When a (100)-oriented surface of CaPt2GeSi [P4/nmm] (10.6 Å thick film) is calculated with r²SCAN+SOC, the surface energy is 0.93 J/m².

When a (100)-oriented surface of Au4GaSnSb2 [I4/mmm] (11.2 Å thick film) is calculated with LDA (remark: doubtful: it includes the strain energy of another functional's geometry), the surface energy is 0.70 J/m².

We ran r²SCAN+D3(BJ)-ATM on the (100) surface of TiSiO4 [P-421m] (10.9 Å film) and found that its surface energy is 1.10 J/m².

When the (0001) surface of TaW2Mo2 [R-3m] (9.1 Å film) is calculated with PBEsol, the surface energy is 3.37 J/m².

When a (100)-oriented surface of Cu2SiSSe2 [Cmc21] (17.0 Å thick film) is calculated with PBEsol, the surface energy is 0.17 J/m².

When the (110) surface of Zr4NO [I41md] (10.7 Å film) is calculated with vdW-DF3-opt2 (remark: doubtful: it includes the strain energy of another functional's geometry), the surface energy is 2.51 J/m².

We ran HSE06 on a (001)-oriented surface of Ti2NbAl9 [Immm] (5.7 Å thick film) (remark: doubtful: it includes the strain energy of another functional's geometry) and found that its surface energy is 2.01 J/m².

When a (10-11)-oriented surface of Cu7In6 [R-3m] (13.3 Å thick film) is calculated with r²SCAN+D3(BJ)-ATM, the surface energy is 0.88 J/m².